Within HSE06, diffusion of O-site Cl via O vacancies in rock-salt magnesium oxide (+1 charge state) (remark: At the highest saddle the closed shell isn't the lowest electronic state) is found to have a migration barrier for 3D diffusion of 4.83 eV and a highest saddle-point energy for solute jumps of 4.74 eV. Within RPA+ on HSE06's orbitals, diffusion of Al-site Ca via Al vacancies in corundum alumina (-4 charge state) (remark: 2 of the search's elastic bands or relaxations gave no result, which could hide a lower path; The guest and the vacancy have formal charges of one sign, so they may repel, and be kept together only by the definition; this method missed its lab check) is found to have a migration barrier in the (0 0 1) plane of 2.63 eV. C hopping between interstitial positions in polar orthorhombic hafnium oxide (+4 charge state) was studied in HSE06, where its migration energy along [0 0 1] equals 0.88 eV. Au migration by the interstitial mechanism in Si (space group Fd-3m) (diamond-cubic, charge +1) was studied in r2SCAN, where its migration barrier for 3D diffusion equals 0.16 eV.